compound, space group, case, theory, remark, result
indium gallium zinc oxide (InGaZnO4), "P2/m, no. 10", "Ga-site Sn complexed with F at an interstitial site, Ga and Zn ordered in rows, charge +1, spin 1/2, about Cs symmetry, nucleus: F with 2 Zn at 1.95 Å and 1 Sn at 2.07 Å, part of the defect, 2.29 Å from the atom with the most spin", PBEsol on HSE06 geometries, -, local spin population from Voronoi analysis 0.026 electrons
interstitial H in amorphous In-Ga-Zn oxide (In:Ga:Zn = 3:1:2), -, "168-atom sample no. 3, Fermi level at the conduction band minimum, against ½H2", HSE06 (relaxed in HSE06), "a learned potential made the glass; the activation energy is too high, to judge by measurements; corrected for the glass's own relaxation", "E_form,min + E_mig (long-range), charge +1 0.16 eV"
SiC, F-43m, "shifted antiphase boundary on (110), after sliding sideways from the ideal structure", r2SCAN, not checked against measurements, fault energy per unit area 1680 mJ/m²
electron-impact ion-pair formation from gas-phase HfCl2(NH2) giving HfCl(NH2)⁺ and Cl⁻, -, -, PBE0-D3(BJ)//ωB97X-D3(BJ), not checked against measurements, 0 K thermochemical threshold energy 8.53 eV
θ-Al2O3, C2/m, "interstitial H, charge 0, spin 1/2, about Cs symmetry, nucleus: Al with 6 O at 1.83 to 2.01 Å, 4.29 Å from the atom with the most spin", r2SCAN on HSE06 geometries, this charge is never the stable one, ²⁷Al quadrupolar coupling constant 4.03 MHz; local spin population from Voronoi analysis 0.005 electrons
Al_6 on TiN(111) whose next N layer is fully replaced by O, -, unreacted with the surface, RPBE, "the same calculation in r2SCAN+rVV10 missed its lab check; a larger cell may hold a lower, longer shape; an idealized termination; the flat form isn't level", energy of the heaped or upright form less the flat-lying form -0.28 eV
Cl2* → 2 Cl* on the Si-terminated (111) surface of NiSi2, -, -, r2SCAN+rVV10//rev-vdW-DF2, "the same calculation in rev-vdW-DF2 missed its lab check; no saddle, as the path falls straight to the products; a reactant or product has no intact minimum", "apparent activation energy along the proposed path, relative to the reactant in the gas phase -0.70 eV"
tantalum disilicide (TaSi2), "P6222, no. 180", "Ta vacancy (Vac_Ta) diffusion, self-diffusion, rich limits set by the pure elements or spontaneous vacancies, ignoring other compounds", r2SCAN, this method missed its lab check; diffusion in real samples may be far faster, Ta-rich activation energy for diffusion via equilibrium vacancies 9.08 eV; Si-rich activation energy for diffusion via equilibrium vacancies 7.70 eV
Si0.5Ge0.5(100)-2×1 capped with one H per dimer atom, -, "etch step (*Ge)2(*SiH)GeH + CH3(g) → (*Ge)2(*SiH)Ge• + CH4(g) (CH3• taking H), 1.22 nm² cell", rev-vdW-DF2//r2SCAN+rVV10, r2SCAN+rVV10 missed its lab check on barriers; no saddle was found; one random arrangement of the alloy; semilocal DFT tends to lower or remove radicals' barriers, "max_(i<j) (Ej − Ei) along the reaction path, including desorption 0.13 eV"
gaseous TiCl4(PH3), -, name: tetrachloro(phosphine)titanium, ωB97X-D3(BJ), -, zero-point energy 0.915 eV
free pair of neutral carbon and bromine atoms, -, "lowest electronic state found, spin-unrestricted", scalar-relativistic r2SCAN, -, Nα − Nβ at R = 1.5 Å 1; Nα − Nβ at R = 1.6 Å 1
"amorphous multicomponent oxide with In, Ga and Zn cations in a mole ratio of 1:1:2", -, "In atom (bonded to 6 O at 2.01 to 2.41 Å), defect-free, quenched sample 5", r2SCAN, "such values missed their lab check, which had only other elements; a learned potential made the glass; the sign means little, as η is near 1", ¹¹⁵In quadrupolar coupling constant C_Q 282 MHz; asymmetry parameter of the nuclear quadrupole interaction 0.97
SiHCl2(ads) → SiHCl(ads) + Cl(ads) on Si-terminated Mo5Si3(110), -, -, harmonic transition-state theory on RPBE//rev-vdW-DF2, -, "log10(k1/s⁻¹), forward step, T = 200 °C 4.1; log10(k1/s⁻¹), forward step, T = 300 °C 5.6; log10(k1/s⁻¹), forward step, T = 400 °C 6.7; log10 of the reverse rate constant in s⁻¹ at 300 °C, per site at unit coverages 4.7"
bare W(110) vs. a-SiO2 (4.1 OH/nm²), -, "initial uptake of HfCl4 after the inhibitor trimethoxy(propyl)silane (100 Pa; a layer with a one-molecule gap in each cell wherever it stays), precursor at 10 Pa", transition-state theory on rev-vdW-DF2//r2SCAN+rVV10 (no better than guessing on published processes), "this method missed its lab check on sticking probabilities; first steps on ideal surfaces, not a film's selectivity; one patch of a glass that a learned potential made; the slab has a lower form; this approach missed its lab check on selectivity", log10 of the W(110)/SiO2 uptake rate ratio at 150 °C 0.1
bare Ru(0001), -, "RuO4 adsorbed on a full inhibitor layer of acetic acid (bound by AcOH → C2H3O2* + ½ H2; 7.6 per nm²), less one molecule per cell,, 1.57 nm² cell, gas at 10 Pa", transition-state theory on rev-vdW-DF2//r2SCAN+rVV10, not checked against measurements; its electronic state is in doubt; with estimated vibrations, "log10(equilibrium coverage) of the molecularly adsorbed species at 250 °C, as a fraction of sites and with reactions neglected 0.0"
nitrided SiO2 on the polar faces of 4H-SiC, -, "O vacancy (charge 0; 0.9 Å into the amorphous SiO2 from the interface at the Si face (0001) of 4H-SiC; nearest its centre are Si at 1.4 Å, Si at 1.5 Å and O at 2.4 Å) in a stack", PBEsol on HSE06 geometries, atoms' shifts narrowly missed their lab check; one small model of the interface, "defect-induced C 1s BE shift without final-state effects (one atom 2.8 Å from the defect center, higher signed value of the 2 site types there) 0.22 eV; defect-induced initial-state C 1s core-level shift for one atom 2.9 Å from the defect center -0.01 eV; defect-induced initial-state N 1s core-level shift for one atom 3.1 Å from the defect center 0.12 eV; defect-induced initial-state O 1s core-level shift for one atom 3.3 Å from the defect center 0.05 eV; defect-induced initial-state Si 2p core-level shift for one atom 3.3 Å from the defect center -0.06 eV; defect-induced initial-state Si 2p core-level shift for one atom 3.4 Å from the defect center -0.05 eV"
amorphous In-Ga mixed oxide with a molar In-to-Ga ratio of 1:5, -, "O atom (bonded to 3 Ga; 3.74 Å from the defect) at interstitial H (charge +1; as a hydroxyl; nearest metals Ga at 2.5 Å, Ga at 2.5 Å, Ga at 2.7 Å, Ga at 2.8 Å and Ga at 3.1 Å)", HSE06 on r2SCAN geometries, such values missed their lab check; a learned potential made the glass, ¹⁷O QCC (C_Q) 5.99 MHz
clean Si(001)-2×1, -, "reaction BH3(g) → BH2* + H* (dissociative adsorption; BH2 goes to the As atom and H to the Si atom) at the two atoms of one dimer (bare Si and bare As), 2.36 nm² cell", rev-vdW-DF2//r2SCAN+rVV10, r2SCAN+rVV10 missed its lab check on barriers; a barrierless path may exist; a higher saddle may lie on the way; the saddle may be that of another motion, transition-state energy relative to the separated reactants -0.94 eV
free pair of neutral lanthanum and platinum atoms, -, "lowest electronic state found, head-on collision, by centre-of-mass energy", scalar-relativistic PBE0, "not checked against measurements; lacks spin-orbit coupling, which matters here", minimum interatomic separation R_min in a collision at 1 eV 1.799 Å; minimum interatomic separation R_min in a collision at 3 eV 1.752 Å; minimum interatomic separation R_min in a collision at 10 eV 1.643 Å; minimum interatomic separation R_min in a collision at 30 eV 1.477 Å; minimum interatomic separation R_min in a collision at 100 eV 1.244 Å
a (101) superlattice of rutile TiO2 and GeO2, -, "2 and 1 cation planes in turn, stress-free, space group P21/c, the ideal rutile cell's axes, single domain at 0 K and fixed strain", r2SCAN+rVV10 with PBEsol's Born charges and ε∞, this method missed its lab check; undoped rutile TiO2 comes out much too soft, static relative permittivity εr (lowest principal value) 34.9; intermediate principal static relative permittivity 37.8; largest principal static dielectric constant 47.8
the gas-phase reaction LaCl2(OSiMe3) → LaCl2 + OSiMe3, -, -, a collision-limit estimate on ωB97M-V//PBE0-D3(BJ), not checked against measurements, log10 of the upper limit to the high-pressure-limit rate constant (s⁻¹) at 200 °C -43.9; log10 of the upper limit to the high-pressure-limit rate constant (s⁻¹) at 300 °C -32.9; log10 of the upper limit to the high-pressure-limit rate constant (s⁻¹) at 400 °C -25.1
Mg2Ni3Si Laves phase, -, r2SCAN structure, r2SCAN + Boltzmann transport with a constant relaxation time, this method missed its lab check on Hall coefficients for a constant mean free path; a component's sign depends on the scattering that is assumed; so anisotropic that a polycrystal's value can lie far from the mean, "295 K ordinary Hall coeff. (low field, B along a, − for electrons, + for holes) -1.19 ×10⁻¹⁰ m³/C; low-field ordinary RH (295 K, H ∥ c) 2.31 ×10⁻¹⁰ m³/C; 295 K ordinary Hall coeff. (low field, avg. over directions, − for electrons, + for holes) -0.028 ×10⁻¹⁰ m³/C"
clean (110) facet of Mo, -, "reaction [C4H9S]* + InMe3 → Me* + [C4H9S]InMe2 (InMe3 = trimethylindium) at a full inhibitor layer of butanethiol (bound by BuSH → C4H9S* + ½ H2; 5.9 per nm²), 1.54 nm² cell", r2SCAN+rVV10, not checked against measurements; other bonds change too, energy of the adsorbed products relative to the separated reactants 1.26 eV; reaction energy from the separated reactants to the separated products 2.20 eV
bare monoclinic HfO2(001), -, "etch step *HfF2 + HF(g) → *HfF2-F + H (on 1 O) (HF splitting its H-F bond; once the site has reacted with 2 HF), 1.06 nm² cell", RPBE//r2SCAN+rVV10, "not checked against measurements; the product is barely a minimum; the surface is metastable, as it has a lower form", reaction energy relative to the separated reactants 0.06 eV